Formula  Symmetry  Method  Density [g/cm³]  Energy above competing phases [meV/atom]  Cohesive energy [eV/atom]  States at Fermi level [per eV per atom]
Sn3Ti5C3  R3m  r2SCAN meta-GGA  6.34  59  5.81  0.40